r2SCAN meta-GGA predicts that SnSi2As4 [P-42m] has an arsenic 4p occupation number per atom of 3.5 and an occupied As 4p band centre relative to the VBM of -3.20 eV.

r2SCAN meta-GGA gives Rh4Mg3Ge [R-3m] a modulus of elasticity in shear of 83.5 GPa, an E-modulus of 212 GPa, a negative ratio of transverse to axial strain of 0.27, a ρ_calc of 8.12 g/cm^3, a bulk modulus B of 152 GPa and an A^U of 0.03.

r2SCAN meta-GGA gives Ti2Pd2Cu2InGa [P-4m2] a formation energy of -0.4 eV per atom.

r2SCAN+U gives CaCo3O13P3 [P21/m] a hole effective mass along the b axis of 0.85 m_0.

r2SCAN meta-GGA predicts that Be2CdRbF8 [C2/m] has a saturation magnetization of 0.075 T.

HSE06 hybrid DFT gives Bi2NdK3Se6 [C2/m] (remark: 4f levels left out) a calculated band gap of 2.6 eV.

r2SCAN meta-GGA gives AgSr2O2F2 [I4/mmm] an average volume per atom of 15 Å³/atom.

r2SCAN meta-GGA predicts that CdRhTb4 [F-43m] has an interband ε_2 at 0.5 eV of 75, an interband ε_2 at 0.75 eV of 48, an interband ε_2 at 1 eV of 40, an interband ε_2 at 1.25 eV of 36, an interband ε_2 at 1.5 eV of 20 and an interband ε_2 at 2 eV of 19.

r2SCAN meta-GGA predicts that MgSeF6 [P21/c] has an electron density-of-states effective mass of 3.2 m_0, a conduction band effective density of states N_c at 300 K of 1.4e+20 cm⁻³, a CB1–CB2 separation of 0.00 eV, a hole effective mass of 11 m_0, a hole DOS effective mass of 23 m_0 and a N_V (300 K) of 2.8e+21 cm⁻³.

r2SCAN meta-GGA gives RbSbO5H4 [P-1] a formation energy of -1.4 eV per atom.

r2SCAN meta-GGA gives Rh3Er2Si [R-3m] an avg. Bader charge (Er) of 1.51 e, an avg. Bader charge (Rh) of -1.06 e and an avg. Bader charge (Si) of 0.16 e.

HSE06 hybrid DFT predicts that Nb3YBa4O12 [Im-3m] has a largest absolute integrated magnetization in any Nb atomic sphere of 0.30 Bohr magnetons.

r2SCAN meta-GGA gives Pd2Ni13 [P-1] a Ni 3d partial density of states at the Fermi level per eV per Ni atom of 1.15 and a Pd 4d partial density of states at the Fermi level per eV per Pd atom of 0.55.

r2SCAN+rVV10 predicts that La3CaS4 [Pm-3m] has a free-carrier plasma frequency of 4.97 eV, a root-mean-square Fermi velocity of 7.48 ×10⁵ m/s and a bulk resistivity × electron mean free path of 15.3 ×10⁻¹⁶ Ω m².

r2SCAN meta-GGA predicts that YSc2Al6 [P6/mmm] has a DOS at E_F of 0.35 per eV per atom.

r2SCAN meta-GGA gives Hf2ZrCo9 [R-3m] a calculated electronic band gap E_g with SOC included of 0.00 eV.

r2SCAN+rVV10 shifted to the HSE06 gap predicts that Nd3Au3Bi4 [I-43d] has a direct-transition absorption coefficient α(589 nm) of 69 per μm and an ideal solar cell efficiency for a 0.5 μm thick absorber with direct absorption only of 20.5 %.

r2SCAN+U gives Fr2NpCl6 [Fm-3m] an energy above the convex hull of 0.0 meV/atom and a ρ_calc of 4.67 g/cm^3.

r2SCAN+U predicts that SrLaCoMnO6 [Cm] has a m_e* of 9.50 m_0.

r2SCAN meta-GGA predicts that Al3RuY3 [C2/m] has a CIE L* of 77, an a* of 0.00, a colour coordinate b* of 2 and a chroma in the CIE L*a*b* colour space of 2.

r2SCAN+U predicts that Fe3Mn3BaO11 [Cmcm] has a B/G of 2.03, a longitudinal sound velocity v_L of 7.30 km s⁻¹, a transverse acoustic velocity of 3.98 km s⁻¹, an average speed of sound of 4.44 km s⁻¹, a Debye characteristic temperature of 598 K and an amorphous limit of the lattice thermal conductivity of 1.7 W m⁻¹ K⁻¹.

r2SCAN meta-GGA predicts that Y2CH2 [P-3m1] has a λ at the reflectance dip of 400 nm and a reflectivity at the dip of 17 %.

HSE06 hybrid DFT predicts that C19H15N3O3 [P-1] has a calculated smallest valence-to-conduction band separation at the same k-point of 3.28 eV and a calculated electronic band gap E_g with SOC included of 3.23 eV.

r2SCAN meta-GGA gives Sn21O6(OH)14Cl16 [R32] a hydrogen 1s occupation number per atom of 0.3, an occupied H 1s band centre relative to the VBM of -6.51 eV, a chlorine 3p occupation number per atom of 5.5 and an occupied Cl 3p band centre relative to the VBM of -1.94 eV.